Calculated properties

| compound | space group | system | theory | remark | result |
|---|---|---|---|---|---|
| tetragonal CrNi5 | P4/mmm | - | HSE12 | doubtful | net spin moment 1.18 Bohr magnetons per atom |
| trigonal Hf2S5Se3Ti2 | P3m1 | Lu_{Hf} (site 1 of 2), 1 in 8 | HSE06+D3(BJ) | doubtful: it includes the strain energy of another functional's geometry | energy of substitution 0.57 eV |
| tetragonal As2Ni4Sc | P4_2/mnm | Zr_{Sc}, 1 in 4 | OFR2 | - | DOS near EF (about ±0.4 eV) 0.734 states/eV per atom |
| hexagonal GeIrTi | P-6m2 | (11-20)-oriented surface, 8.5 Å film | optB88-vdW | - | DOS near EF (about ±0.2 eV) 1.004 states/eV per atom |
| rhombohedral Al2CuNi2 | R3m | - | r2SCAN meta-GGA | - | DOS near EF (about ±0.2 eV) 0.448 states/eV per atom |
| tetragonal Co4Mn5Ni | P4/mmm | - | r2SCAN meta-GGA | - | net spin moment 2.12 Bohr magnetons per atom |
| hexagonal Ta3Te4 | P6_3/m | (0001)-oriented surface, 3.6 Å film | r2SCAN meta-GGA | - | DOS near EF (about ±0.2 eV) 0.628 states/eV per atom |
| cubic AlCs2F6Na | Fm-3m | neutral Va_{Al}, 40-atom cell | HSE06 hybrid DFT | - | calculated widest gap in the density of states around EF 8.867 eV; calculated highest occupied to lowest unoccupied eigenvalue gap 0.179 eV; total magnetization of the cell 3 μB; highest spin moment of any atom 0.418 μB |
| hexagonal In3ScTi3 | P6_3/m | (0001)-oriented surface, 11.7 Å film | HSE06 hybrid DFT | - | DOS near EF (about ±0.2 eV) 0.534 states/eV per atom |
| tetragonal AuPd5Sr8 | I-4 | neutral Au_{i}, 28-atom cell | r2SCAN meta-GGA | doubtful: the cell, or its vacuum, may be too small for this result | maximum atomic displacement in the host lattice 1.581 Å |
| trigonal Cl6Cr2In | P-31m | - | PET-OMat-S (machine-learned potential) | - | bulk modulus 20 GPa |
| CaMoO4 | C2/m | Bi substituting for Ca (site 1 of 2), 1 in 4 | OFR2 | - | total magnetization of the cell 1 μB; highest spin moment of any atom 0.395 μB |